DFT results

- WRe2Ni2Os in Pmma, orthorhombic: r2SCAN bulk modulus 336 GPa
- Hf3Fe4Si4 in Immm, orthorhombic, no spin: PBE bulk modulus 189 GPa
- CsNbTeO6 in Imma, orthorhombic: r2SCAN bulk modulus 129 GPa
- SrHgTi2O6 in Immm: PBE bulk modulus 174 GPa
- Pd6PtCd2Tl in Cmmm, orthorhombic, no spin: r2SCAN bulk modulus 149 GPa
- NiBeSi in Pnma, orthorhombic, no spin: PBE bulk modulus 167 GPa
- CsTl4I5 in I4/m: r²SCAN+rVV10 bulk modulus 16 GPa
- Sr2Mg(BO3)2 in C2/m, monoclinic: r2SCAN bulk modulus 109 GPa
- Ti4FeCd in P4/mmm: r2SCAN bulk modulus 127 GPa
- barium titanium borate in P6_3/m, hexagonal: r²SCAN+rVV10 bulk modulus 112 GPa
- WMnB in P-62m, hexagonal: PBE bulk modulus 312 GPa
- Eu2Pd4Pt2B in Imm2, orthorhombic: r2SCAN bulk modulus 138 GPa